r2SCAN gives InAl₅As₃Bi₃ (space group P3m1) a C44 of 27.10 GPa, a Hill-averaged Poisson ratio of 0.264, a vL (polycrystal) of 4.172 km/s, a vt (polycrystal) of 2.364 km/s and a θD^el of 257.0 K. PBEsol predicts that Mn₂Mo₂Cr₃Ru (space group Pmmm) (under 6 GPa) (remark: doubtful) has a cell volume per atom of 12.4 Å³/atom. vdW-DF2 predicts that Ti₄S₃SeTe₄ (space group P3m1) has a cell volume per atom of 26.6 Å³/atom. r2SCAN+D3(BJ) gives TiSn₂S₄Se₂ (space group Cm) (lattice parameters set to ZrSn₂S₄Se₂ values) a calculated minimum vertical band gap of 0.813 eV.